Simulation summary

the reaction Ru(EtCp)(dmpd)(g) + 29/3 O3(g) → Ru(s) + 14 CO2(g) + 9 H2(g) + H2O(g) (dmpd: 2,4-dimethylpentadienyl) was studied in optB88-vdW//rev-vdW-DF2 (remark: this method missed its lab check, putting depositions too far uphill), where its reaction energy without zero-point or thermal corrections equals -70.23 eV, its free energy change of the reaction at 200 °C, 1 bar of each gas equals -79.53 eV, its free energy change of the reaction at 300 °C, 1 bar of each gas equals -81.21 eV and its free energy change of the reaction at 400 °C, 1 bar of each gas equals -82.91 eV.
Within RPBE//rev-vdW-DF2, the reaction NiCp(NO)(g) + 5/2 H2(g) → Ni(s) + 5/2 C2H4(g) + NO(g) (remark: this method missed its lab check, putting depositions too far uphill) is found to have a reaction energy without zero-point or thermal corrections of 0.56 eV, a free energy change of the reaction at 200 °C, 1 bar of each gas of 0.42 eV, a free energy change of the reaction at 300 °C, 1 bar of each gas of 0.32 eV and a free energy change of the reaction at 400 °C, 1 bar of each gas of 0.24 eV.